formula	space group	case	theory	remark	lowest optical phonon frequency at Γ (imaginary shown as negative) [1/cm]
TaNbRu$_5$Co	Immm	-	DFT-PBE	-	65.77
HfTiGe2Si2	F222	-	DFT-PBE	-	95.19
2H-molybdenum ditelluride	-	+3.6% uniaxial deformation along [1-100]	r2SCAN+rVV10	-	22.71
Sr$_2$ZrSnO$_6$	P4/mmm	lattice fixed to that of Ba$_2$ZrSnO$_6$	DFT (LDA)	-	-146.0
Sc$_2$YN$_3$	P-3m1	-	DFT-PBE	-	143.8
zincblende SiGe	F-43m	(001) in-plane biaxial strain of +1.5%	GFN1-xTB (tight binding)	-	321.9
zincite (zinc(II) oxide)	-	-2% uniaxial deformation along [1-100]	Tersoff (force field)	-	148.4
Zn2SeTe	P3m1	+3% biaxial strain in the (0001) plane	PBEsol+D3	-	38.21
MnFe$_6$Pt$_2$Pd	P4mm	-	PET-OMat-S (machine-learned potential)	-	53.34
zinc-blende GaP	F-43m	-3% biaxial strain in the (001) plane	PET-OMat-S (machine-learned potential)	-	356.9
Hf$_4$NbN$_5$	I4/mmm	-	PET-MAD-S 1.6 (machine-learned potential)	-	57.13
HfZr	P-6m2	-3% biaxial strain in the (0001) plane	PET-OMat-S (machine-learned potential)	-	59.74
tungsten disulphide	P6$_3$/mmc	(0001) in-plane biaxial strain of -2%	DFT (LDA)	-	39.20
Sn$_2$TiSiO$_8$	Cmm2	-	rigid-ion Morse (force field)	-	180.0
L10 NiFe	-	-	DFT-PBEsol	-	212.0
α-zirconium	P6$_3$/mmc	-	DFT-PBEsol	-	67.77
Se	P3121	+1.2% shear strain between [0001] and [11-20]	MACE-MPA-0+D3(BJ) (machine-learned potential)	doubtful: it relaxed to a cell whose proportions differ from the given one's by over 8%	83.93
rutile-type iridium dioxide	-	(110) in-plane biaxial strain of +1%	MACE-MPA-0 (machine-learned potential)	-	142.9
Al$_3$PAs$_2$	Imm2	-	SevenNet-0 (machine-learned potential)	-	105.4
Al4B4Sb5As3	P3m1	-	MACE-MPA-0 (machine-learned potential)	-	29.15
La$_2$MnAlO$_6$	R-3	-	PET-OMat-S (machine-learned potential)	-	-631.7
PtCu$_2$	P-3m1	(0001) in-plane biaxial strain of +1%	DFT-PBE	-	78.98
titanium aluminide	P-6m2	(0001) in-plane biaxial strain of -1%	DFT (LDA)	-	181.2
GeSi$_2$	P-3m1	+2.4% [1-100] uniaxial strain, lateral dimensions fixed	DFT-PBEsol	-	69.27